Calculated properties

With r2SCAN+rVV10, we obtain for an As DB (neighbors: 2 Ga, 1 Al) near the Al₂O₃/GaAs(001) interface (As-terminated GaAs) (1.0 Å into the GaAs from interface 2, the lower As-terminated (001) face of GaAs against Al2O3, total charge 0, reaction: among the atoms of As• + HF, a step that breaks As-H and Al-F and forms As-H and Al-F) (remark: one path at one site in one model; a more direct path may be much lower; an end point may not be fully relaxed; more than one step, with one saddle converged; not checked against measurements) an energy of the transition state relative to the neutral passivated site alone and a free H atom of -1.17 eV.

Calculations on an N dangling bond (backed by three Si) near the interface of Si3N4 on Si(111) (5.2 Å into the amorphous Si3N4 from interface 1, total charge 0, reaction: N• + H2 → N-H + H) with HISS (remark: one path at one site in one model; not checked against measurements) yield an energy of the transition state relative to the neutral passivated site alone and a free H atom of 0.73 eV and an energy of the final state relative to the neutral passivated site alone and a free H atom of 0.22 eV.